Calculated properties

When Si_{Ga} in IGZO (No. 160) (ordered model, charge +1, no free-carrier scattering, 1e20 defects/cm³, 300 K, relaxation-time approximation) is calculated with r²SCAN + T-matrix and Boltzmann transport (remark: this method missed its lab check on dopants that give free carriers; the defect's scattering is probably a little low; the real, disordered material conducts heat much less well), the phonon mean free path (below which 50% of the heat is carried) is 170 nm.